compound, symmetry, method, lowest photon energy with direct absorption coefficient α_dir ≥ 1 μm⁻¹ [eV], calculated offset of the absorption onset above the band gap [eV], lowest photon energy with direct absorption coefficient α_dir ≥ 10 μm⁻¹ [eV], α at 589 nm (direct transitions only) [per μm], limiting efficiency of a 0.5-micrometre-thick solar cell based on the direct absorption spectrum [%]
Mn2CaSr3O5S2, "I-4m2, No. 119", r²SCAN shifted to the HSE06 gap, 3.43, 0.56, 4.62, 0.00, 1.7